Formula, Space group, Functional, Result
Fe7RhN2, "Fm-3m, cubic", r2SCAN + spin-orbit coupling, μ₀M_spin 2.12 T
Ba3Sc2MoO9, "P-3m1, trigonal", r2SCAN, Pugh ratio (K/G) 1.59; longitudinal acoustic velocity 6.65 km/s; shear wave velocity 3.88 km/s; average speed of sound 4.31 km/s; Debye temperature 533 K; minimum lattice thermal conductivity 1.4 W/(m K)
ordered Hf0.875Zr0.125O2, "I-4m2, tetragonal", r2SCAN, 11 component of the elastic stiffness tensor in Voigt notation 392 GPa; 12 component of the elastic stiffness tensor in Voigt notation 245 GPa; 13 component of the elastic stiffness tensor in Voigt notation 69.6 GPa; 33 component of the elastic stiffness tensor in Voigt notation 312 GPa; 44 component of the elastic stiffness tensor in Voigt notation 18.4 GPa; 66 component of the elastic stiffness tensor in Voigt notation 182 GPa
Sc3Se2S2, "C2/m, monoclinic", r2SCAN, mean Bader basin volume V_Bader of Sc 10.6 Å3; mean Bader basin volume V_Bader of Se 31.4 Å3; mean Bader basin volume V_Bader of S 28.8 Å3
CuTi4N2S, "P-6m2, hexagonal", r2SCAN, formation energy per atom -1.4 eV per atom
RaVSeS2, "Amm2, orthorhombic", r2SCAN+rVV10, DOS at EF 0.43 per eV per atom
K2InBiO, "P21/m, monoclinic", HSE06, calculated direct gap Eg^dir 0.77 eV; calculated band gap with SOC 0.46 eV; calculated Eg^dir (with SOC) 0.46 eV
Ba3Sn4P6, "P21/m, monoclinic", HSE06, calculated direct gap Eg^dir 1.27 eV; calculated band gap with SOC 1.27 eV; calculated Eg^dir (with SOC) 1.27 eV
Y2Cr2O7, C2/m, r2SCAN+U, mean Bader basin volume V_Bader of Y 13.1 Å3; mean Bader basin volume V_Bader of Cr 8.0 Å3; mean Bader basin volume V_Bader of O 16.3 Å3
PdPt2Sn6, "P-3m1, trigonal", r2SCAN, formation energy per atom -0.4 eV per atom
Rb3KTl2H6, "P-3m1, trigonal", r2SCAN, splitting of the top two valence bands 1.29 eV
Sr2RhPt3As4, P-4m2, r2SCAN, shortest Pt–As bond length 2.53 Å; shortest Rh–As bond length 2.55 Å; shortest Sr–As bond length 3.30 Å
Fr5NaBr6, "C2/m, monoclinic", r2SCAN+rVV10, formation energy per atom -1.9 eV per atom
Li2Y2NpS6, "C2/m, monoclinic", r2SCAN, "hole mass along the a-axis 7.5 m_0; b-axis hole mass mh,b 17 m_0; hole effective mass perpendicular to the ab plane 27 m_0"
TbBS3, "Pna21, orthorhombic", r2SCAN, Pugh ratio (K/G) 1.99; longitudinal acoustic velocity 4.75 km/s; shear wave velocity 2.61 km/s; average speed of sound 2.91 km/s; Debye temperature 323 K; minimum lattice thermal conductivity 0.77 W/(m K)
Mn3Al, "I4/mmm, tetragonal", r2SCAN, volume scaling exponent of the magnetic moment 1.04; inverse volume compressibility 99.4 GPa